DFT results

Q: What does PBEsol+SOC give for Li5RuO4 in C2/m?
A: The net magnetic moment is 0.30 μB/atom.

Q: What does PBEsol give for Ta4ScV7 in C222_1 (middle pair) (remark: doubtful: the average over energy may be far from the value at the Fermi level itself, and can even change the other way)?
A: The density of states within about 0.4 eV of the Fermi level is 1.271 states/eV per atom.

Task: estimate the HSEsol result for Ba2Pt6GeAs in R-3m.
Answer: calculated band gap 0.00 eV

Q: What does r2SCAN give for the Hf4C2AsS (11-20) surface in P-6m2 (6.7 Å film)?
A: The density of states within about 0.2 eV of the Fermi level is 0.353 states/eV per atom.

Task: estimate the PBEsol+DMFT result for Pt2Ni12Si7 in P-6.
Answer: largest lasting moment of a d shell in the paramagnet 0.040 μB and largest instantaneous moment of a d shell 0.977 μB

Q: What does PET-OMAD-S (machine-learned potential) give for a bismuth-on-silicon substitution (site 1 of 4) in WMoSi4C6 in P3m1 (1 in 16)?
A: The substitution energy is 4.83 eV.

Q: What does mBEEF give for a neutral Si vacancy (site 5 of 5) in GeSi11 in P31m (36-atom cell, Si-rich) (remark: doubtful: it includes the strain energy of another functional's geometry)?
A: The formation energy is 4.04 eV.

Experimentally, the (001) surface of Al (Fm-3m) has a work function of 4.41 eV (fcc, (001) face).
Task: estimate the r2SCAN result for the Al (001) surface (6.0 Å film) (remark: doubtful).
Answer: work function 4.48 eV

Q: What does AM05 give for SnPb2Ge2Si in Cm (remark: doubtful: it includes the strain energy of another functional's geometry)?
A: The formation energy is 0.24 eV/atom.

Task: estimate the PBEsol result for a neutral vacancy on the magnesium sublattice (11-fold site) in CaMg6In4 in P-6m2 (33-atom cell).
Answer: density of states within about 0.4 eV of the Fermi level 0.386 states/eV per atom

Q: What does MS1 give for HfZrSe6 in P-1 (remark: doubtful: it includes the strain energy of another functional's geometry)?
A: The energy of mixing from HfSe3 and ZrSe3 in the P21/m structure is -0.064 meV/atom.

Q: What does r2SCAN give for a lead-on-gallium substitution in a sheet of InGaSSe (1 in 9) (remark: doubtful)?
A: The ionization energy is 5.44 eV.

Q: What does PET-MAD-S 1.6 (machine-learned potential) give for Ag substituting for Po in Hg2PoTe in P4/mmm (1 in 8)?
A: The substitution energy is 0.59 eV.

Q: What does PBEsol give for Al substituting for Sn (next to 2 Ag, 6 Cu and 4 Ni) in Ni4AgCu4Sn3 in Cm (1 in 9)?
A: The density of states within about 0.4 eV of the Fermi level is 0.497 states/eV per atom.

Task: estimate the rev-vdW-DF2 result for a neutral Sn vacancy (10-fold site) in Sr3In8Sn3 in C2/m (28-atom cell, from the pure elements) (remark: doubtful: it includes the strain energy of another functional's geometry).
Answer: formation energy -0.08 eV

Q: What does WC give for Au4Ag5 in I4/mmm?
A: The calculated band gap is 0.00 eV.